DFT results

According to DFT (r2SCAN), diffusion of Sc along the Rh(111)–α-quartz SiO2(0001) coincidence boundary, SiO2 being O-terminated (lattices matched 13:4 by surface cells, in-plane rotation 13.9°, SiO2 lattice strained to fit by -1.5% and -1.5%) (remark: this method missed its lab check; an idealized interface; metastable, as the host can rebuild around the defect) has an activation energy for migration of the Sc–vacancy pair on Rh sites along [-101] of 2.16 eV, an activation energy for migration of the Sc–vacancy pair on Rh sites along [1-21] of 2.16 eV, an Em of the Sc interstitial/interstitialcy along [-101] of 1.72 eV and an Em of the Sc interstitial/interstitialcy along [1-21] of 1.72 eV.